First-principles data

hexagonal Ta3TeI7 in No. 186, 2D form, layer number N = 1 by HSE06+D3(BJ) (remark: doubtful) => effective mass of electrons 1.34 m_e
monoclinic Mg6Se4TeS in No. 8 by DFT (PBEsol) => effective mass of electrons 0.20 m_e
rhombohedral ordered Sn2.5Ge0.5N4 in No. 166 by DFT (r2SCAN) => effective mass of electrons 0.12 m_e
tetragonal Ga2GeSe in No. 122 by vdW-DF3-opt1 (remark: doubtful: the gap is so narrow that the bands may be inverted) => effective mass of electrons 0.02 m_e
rhombohedral BaBi2O4 in No. 166, 2D form, 3 layers thick by TASK => effective mass of electrons 1.50 m_e
orthorhombic Rb4Zn2PbSn in No. 38 by vdW-DF3-opt1 => effective mass of electrons 0.23 m_e
HfS3 in P21/m by TASK => effective mass of electrons 0.66 m_e
chalcopyrite beryllium silicon nitride in No. 122 by SG4 => effective mass of electrons 0.35 m_e
triclinic ordered SnS1.5Se0.5 in No. 2, 2D form, 2 layers thick by rVV10 => effective mass of electrons 0.36 m_e
triclinic La4Al3GaO12 in No. 2 by DFT (PBEsol) => effective mass of electrons 0.90 m_e
monoclinic In2HfSe3 in No. 11, 2D form, 2 layers thick by N12 => effective mass of electrons 0.48 m_e
monoclinic Sb7PS12 in No. 6 by rev-vdW-DF2 => effective mass of electrons 0.46 m_e
tetragonal BaGaAlS4 in No. 125 by DFT (r2SCAN) => effective mass of electrons 0.40 m_e
cubic Cs2KRhCl6 in No. 225 by hybrid DFT (HSE06) => effective mass of electrons 0.88 m_e
monoclinic Sn3Ge2S2Se8 in No. 8, 2D form, layer number N = 1 by rVV10 (remark: doubtful: the gap is so narrow that the bands may be inverted) => effective mass of electrons 0.36 m_e
HfZr3Se8 in R-3m, sheet, 1 layer by HISS+SOC => effective mass of electrons 0.35 m_e